* tin oxide (Sn₄O₅) in I4/m, No. 87: DFT (PBEsol) energy of formation -1.05 eV per atom
* Ta₃IrGa₅ intermetallic in P-62m, No. 189: r²SCAN+SOC energy of formation -0.19 eV per atom
* YAu₂Al₂ intermetallic in I4/mmm, No. 139: DFT (PBEsol) energy of formation -0.74 eV per atom
* Hf2SnBiSb2 in Cm: hybrid DFT (HSE06) energy of formation -0.35 eV per atom
* IrRh3In4 in Im-3m: RPA@r²SCAN energy of formation -0.42 eV per atom
* titanium niobium selenide (Ti₂NbSe₆) in R-3, No. 148: HSE06+D3(BJ) energy of formation -1.15 eV per atom
* titanium vanadium carbide (TiVC) in P4/nmm, No. 129: SCAN energy of formation -0.65 eV per atom
* sodium rhenium oxide (Na₃ReO₄) in I-42m, No. 121: r²SCAN+D3(BJ) energy of formation -1.82 eV per atom